{"compound": "LiNi16Ge15 (lithium nickel germanide)", "space_group": "Pm", "method": "r2SCAN", "net spin moment [Bohr magnetons per atom]": 0.0}
{"compound": "Ba2GaSbO6", "space_group": "Fm-3m", "method": "r2SCAN", "elastic shear modulus [GPa]": 90, "tensile modulus [GPa]": 227}
{"compound": "ordered Mg0.5Cd0.5Se", "space_group": "I-42d", "method": "r2SCAN+rVV10", "volumetric mass density [g/cm3]": 4.50, "ΔE vs. competing phases [meV per atom]": 13, "cohesive energy per atom [eV per atom]": 3.22}
{"compound": "CdZn3O4", "space_group": "P21", "method": "the study of doping limits (r2SCAN, against HSE06's band edges)", "n-type pinning energy below the CBM [eV]": -1.59, "p-type pinning level E_pin − E_VBM [eV]": 0.19}
{"compound": "ZrBr2 (zirconium bromide)", "space_group": "P-1", "method": "r2SCAN+rVV10", "bulk modulus B [GPa]": 27}
{"compound": "HfSi2P4", "space_group": "R-3m", "system": "elements: metals", "method": "r2SCAN", "minimum site-exchange energy of two unlike atoms [eV]": 2.11}
{"compound": "La4Si4O13", "space_group": "P-1", "method": "r2SCAN", "volumetric mass density [g/cm3]": 5.06, "ΔE vs. competing phases [meV per atom]": 47, "cohesive energy per atom [eV per atom]": 6.78}
{"compound": "AgGaO2 (silver gallium oxide)", "space_group": "P-4m2", "method": "r2SCAN", "net spin moment [Bohr magnetons per atom]": 0.0}